Computed values

Calculations on orthorhombic TiZn2ON2(0 1 0) surface (Cmc21) with r2SCAN yield an adsorption energy of intact CH4 (r²SCAN) of -0.56 eV.
Calculations on tetragonal GaNaSe2 (I-4m2) with r²SCAN+rVV10 yield a density of 4.45 g/cm3 and a cohesive energy of 3.33 eV per atom.
With r2SCAN, we obtain for cubic Pd3Y4 (I-43d) a total magnetic moment per atom of 0.0 Bohr magnetons per atom.
With r2SCAN, we obtain for tetragonal Pa5Tl4O15 (P4/mmm) a density of 8.89 g/cm3, a ΔE vs. competing phases of 71 meV/atom, a cohesive energy of 6.41 eV per atom and a DOS at EF of 0.33 per eV per atom.
With r²SCAN+rVV10, we obtain for trigonal Ru4HfBa6CsO18 (P3m1) a largest local moment of 1.44 μB, a magnetic polarization J of 0.00 T and a lowest energy among non-FM spin configurations, referenced to FM of -52 meV per magnetic atom.
Calculations on monoclinic Ni3Sr4O10 (P21/c) with r2SCAN yield a total magnetic moment per atom of 0.0 Bohr magnetons per atom.
With r²SCAN+rVV10, we obtain for tetragonal Zn3WAs4 (I-42m) an average volume per atom of 22 A^3/atom.
Calculations on rhombohedral ordered Ga0.5Al0.5Sb(11-26) surface (R3m) with r²SCAN+rVV10 yield a surface energy per unit area of 0.8 J m⁻².